Calculations on C6N6O3 (#14) (P = 2 GPa) with HSEsol yield a theoretical band gap of 4.86 eV.
With MACE-MPA-0 (machine-learned potential), we obtain for InCuSiTe4 (#82) (remark: without LO-TO splitting) a top optical phonon of 329 cm⁻¹.
Calculations on CoRuZrHf (#216) with PBEsol yield a lowest optical phonon at the zone centre (negative if imaginary) of 162.3 cm⁻¹.
Calculations on Sn3V2Se10 (#164) (P = 8 GPa) with r2SCAN yield a density of states within about 0.4 eV of the Fermi level of 0.348 states/eV per atom, a spin polarisation near the Fermi level of 72.72 % and a largest spin moment on one atom of 1.529 μB.
With HSE06, we obtain for UPt2In (I4/mmm) (+3% biaxial strain in the (001) plane, other dimensions held) a density of states within about 0.4 eV of the Fermi level of 0.534 states/eV per atom and a largest spin moment on one atom of 1.973 μB.
Calculations on delafossite CuInO2 (R-3m) with PBEsol+D3 yield a theoretical band gap of 0.29 eV.
Calculations on InAg3 (#139) with LDA yield a theoretical band gap of 0.00 eV.
With BEEF-vdW, we obtain for Zr2GeC MAX phase an energy of formation of -0.84 eV per atom.
With r2SCAN, we obtain for Pt2RhMo3 (#156) a density of states within about 0.2 eV of the Fermi level of 0.910 states/eV per atom.
With G0W0+BSE, we obtain for BiTaLi6O8 (#42) a binding energy of the lowest direct exciton of 1.322 eV, an energy of the lowest bright exciton of 3.418 eV and a refractive index at 589 nm with excitons of 1.985.
With MACE-MPA-0 (machine-learned potential), we obtain for Al5Ni3PtCo (#107) an energy of formation of -0.70 eV per atom.
With PET-MAD-S 1.6 (machine-learned potential), we obtain for CaLaGeSn (#38) a lowest optical phonon at the zone centre (negative if imaginary) of 70.89 cm⁻¹.
Calculations on Ni2Co2GeSi (#99) (same cell size and shape as Pt2Ni2GeSi) with PBEsol+DMFT yield a largest lasting moment of a d shell in the paramagnet of 0.672 μB, a largest instantaneous moment of a d shell of 1.516 μB and a mass enhancement of the quasiparticles of 1.958.
Calculations on Al2In3BSb6 (#156) with MACE-MPA-0 (machine-learned potential) yield a shear modulus (Hill average) of 19.45 GPa, a Young's modulus (Hill average) of 51.41 GPa, an elastic constant C11 of 75.04 GPa, an elastic constant C12 of 33.03 GPa, an elastic constant C13 of 30.81 GPa and an elastic constant C33 of 93.45 GPa.
With PBEsol, we obtain for CuPt12Fe3 (#123) (remark: not the ground state) a transverse speed of sound in a polycrystal of 2.261 km/s and an elastic Debye temperature of 311.3 K.
With PBEsol, we obtain for ZnCa (#63) (under +3.6% shear between [100] and [010]) a density of states within about 0.2 eV of the Fermi level of 0.813 states/eV per atom, an energy relative to the unstrained cell of 1.836 meV/atom and a shear stress of 0.652 GPa.
Calculations on C14 Cr2Ti (#194) with HISS yield a theoretical band gap of 0.00 eV.
Calculations on SiSb2Te4 (#160) (R3m-ordered, unlike-pair fraction 30%) with rev-vdW-DF2 yield an energy of formation of -0.03 eV per atom.
Calculations on PtPdGe (#186) (+1.2% (0001) biaxial strain) with r2SCAN yield a volume of 16.1 Å³ per atom.
With MACE-MPA-0 (machine-learned potential), we obtain for AlIn2AsSb2 (#22) (uniaxial strain ε = +1% along [001]) a volume of 25.3 Å³ per atom.
With AM05, we obtain for SrCd3Ga2 (P6/mmm) a lowest optical phonon at the zone centre (negative if imaginary) of 42.11 cm⁻¹.
Calculations on ZrSnO3 (#99) (+1% [110] uniaxial strain, lateral dimensions fixed) with MACE-MPA-0+D3(BJ) (machine-learned potential) yield an energy relative to the unstrained cell of 0.853 meV/atom and a uniaxial stress, positive in tension of 1.826 GPa.
Calculations on C2N2S (#61) (+1% (100) biaxial strain) with HSE06+D3(BJ) yield a theoretical band gap of 4.97 eV.
Calculations on Cu2Cr2SbS6 (#12) (parallel magnetic moments) with WC yield a volume of 20.9 Å³ per atom.
Calculations on Ir3FeMn4 (#139) with HSE06 (remark: doubtful: it includes the strain energy of another functional's geometry) yield an energy of formation of -0.06 eV per atom.
With PBEsol+D3(BJ), we obtain for Al3Ga5TeSe7 (#156) (P = 3 GPa) a theoretical smallest direct gap of 0.736 eV.
Calculations on Cu4LiMn7 (#25) with PBEsol (remark: doubtful) yield a net moment of 0.41 μB per atom.
With optPBE-vdW, we obtain for PdSiS4 (#10) a theoretical smallest direct gap of 0.743 eV.
With SOGGA, we obtain for WScMg2O6 (#146) (R3-ordered, unlike-pair fraction 75%) a density of states within about 0.4 eV of the Fermi level of 0.536 states/eV per atom.
Calculations on PbCoZrLi (#129) with r2SCAN yield a density of 8.947 g/cm³ and a mean distance to the nearest neighbour of 2.682 Å.
Calculations on LiCa (#221) with r2SCAN yield a density of states within about 0.2 eV of the Fermi level of 0.847 states/eV per atom, a mean Fermi velocity of 6.049 10⁵ m/s, a shear modulus (Hill average) of 8.99 GPa, a Young's modulus (Hill average) of 22.83 GPa, an elastic constant C11 of 25.10 GPa and an elastic constant C12 of 12.27 GPa.
Calculations on InAl3Sb3As (P3m1) (+2% biaxial strain in the (11-20) plane, other dimensions held) with PET-MAD-S 1.6 (machine-learned potential) yield an energy relative to the unstrained cell of 8.829 meV/atom and a mean in-plane stress, positive in tension of 2.351 GPa.